Calculations on N on O's site in Mg2TiO4 (P4122) (site 8d at 0.26 0.48 0.98) with r2SCAN with HSE06 band edges (remark: further charges may be stable) yield a (+3/+2) thermodynamic transition level above the valence band edge of 1.15 eV, a (+3/+2) thermodynamic transition level below the conduction band edge of 4.09 eV, a (+2/0) thermodynamic transition level above the valence band edge of 1.73 eV, a (+2/0) thermodynamic transition level below the conduction band edge of 3.50 eV, an acceptor ionization energy (0/-1) of 2.06 eV and a (0/-1) thermodynamic transition level below the conduction band edge of 3.17 eV.

Calculations on interstitial O in cubic Sc2O3 (Ia-3) with r2SCAN with HSE06 band edges yield a (+2/+1) thermodynamic transition level above the valence band edge of 0.21 eV, a (+2/+1) thermodynamic transition level below the conduction band edge of 5.48 eV, a (+1/0) thermodynamic transition level above the valence band edge of 0.90 eV, a donor ionization energy (+1/0) of 4.80 eV, a (0/-2) thermodynamic transition level above the valence band edge of 2.06 eV and a (0/-2) thermodynamic transition level below the conduction band edge of 3.64 eV.

With DD-RSH-CAM, we obtain for an iodine vacancy defect in monoclinic HfI4 (C2/c, monoclinic) (at (0.05, 0.37, 0.12), Wyckoff 8f) a (+1/0) thermodynamic transition level above the valence band edge of 2.29 eV, a donor ionization energy (+1/0) of 1.29 eV, an acceptor ionization energy (0/-1) of 3.04 eV and a (0/-1) thermodynamic transition level below the conduction band edge of 0.54 eV.

Calculations on a nitrogen vacancy defect neighboring a magnesium substitutional on boron in hexagonal BN with DFT (r2SCAN) yield a (+1/0) thermodynamic transition level above the valence band edge of 0.52 eV, an acceptor ionization energy (0/-1) of 3.72 eV and a (-1/-2) thermodynamic transition level above the valence band edge of 4.86 eV.

Calculations on interstitial oxygen neighboring an aluminum substitutional on silicon in 4H-SiC with DFT (r2SCAN) yield a (+1/0) thermodynamic transition level above the valence band edge of -0.02 eV, an acceptor ionization energy (0/-1) of 1.11 eV and a (-1/-3) thermodynamic transition level above the valence band edge of 2.44 eV.

With hybrid DFT (HSE06), we obtain for F on O's site next to a vacancy of Sn in rutile SnO2 (P42/mnm) (remark: the host may rearrange around F_O–v_Sn(0); F_O–v_Sn can rearrange into a lower defect) a (0/-2) thermodynamic transition level above the valence band edge of 1.95 eV and a (0/-2) thermodynamic transition level below the conduction band edge of 0.89 eV.

Calculations on a fluorine substitutional on selenium in monoclinic InSbSe (Pm, monoclinic) (1b position, fractional coordinates 0.08, 0.5, 0.81) with r2SCAN+rVV10 with HSE06 band edges yield a (+1/-1) thermodynamic transition level above the valence band edge of 0.86 eV and a (+1/-1) thermodynamic transition level below the conduction band edge of 0.50 eV.

Calculations on a native aluminum interstitial in kyanite-type Al2GeO5 with hybrid DFT (HSE06) (remark: further charges may be stable) yield a (+3/+2) thermodynamic transition level above the valence band edge of 2.74 eV, a (+3/+2) thermodynamic transition level below the conduction band edge of 3.30 eV, a (+2/+1) thermodynamic transition level above the valence band edge of 3.61 eV, a (+2/+1) thermodynamic transition level below the conduction band edge of 2.43 eV, a (+1/0) thermodynamic transition level above the valence band edge of 5.96 eV and a donor ionization energy (+1/0) of 0.08 eV.

With hybrid DFT (HSE06), we obtain for interstitial hydrogen in molybdenite (MoS2) (P63/mmc, hexagonal) (remark: The perfect crystal gains by a distortion that a defect or a carrier set off in another calculation, so it is probably unstable at 0 K, and these numbers are for the undistorted form) a (+1/0) thermodynamic transition level above the valence band edge of 0.95 eV, a donor ionization energy (+1/0) of 0.40 eV, an acceptor ionization energy (0/-1) of 1.32 eV and a (0/-1) thermodynamic transition level below the conduction band edge of 0.03 eV.

With hybrid DFT (HSE06), we obtain for Ni on V's site in V2O5 (C2/m) (remark: further charges may be stable) a (+3/+2) thermodynamic transition level above the valence band edge of 0.34 eV, a (+3/+2) thermodynamic transition level below the conduction band edge of 2.80 eV, a (+2/+1) thermodynamic transition level above the valence band edge of 2.05 eV, a (+2/+1) thermodynamic transition level below the conduction band edge of 1.09 eV, a (+1/-1) thermodynamic transition level above the valence band edge of 2.11 eV and a (+1/-1) thermodynamic transition level below the conduction band edge of 1.03 eV.

Calculations on a fluorine substitutional on sulfur in monoclinic GeSiS3 (P21/c, monoclinic) (atomic position 4e: 0.05, 0.66, 0.9) with hybrid DFT (HSE06) yield a (+1/-1) thermodynamic transition level above the valence band edge of 2.09 eV and a (+1/-1) thermodynamic transition level below the conduction band edge of 0.81 eV.

With DD-RSH-CAM, we obtain for interstitial In in In2S3 (R-3c) (remark: further charges may be stable) a (+3/+2) thermodynamic transition level above the valence band edge of 1.53 eV, a (+3/+2) thermodynamic transition level below the conduction band edge of 0.04 eV, a (+2/+1) thermodynamic transition level above the valence band edge of 1.55 eV, a (+2/+1) thermodynamic transition level below the conduction band edge of 0.02 eV, a (+1/0) thermodynamic transition level above the valence band edge of 1.57 eV and a donor ionization energy (+1/0) of 0.00 eV.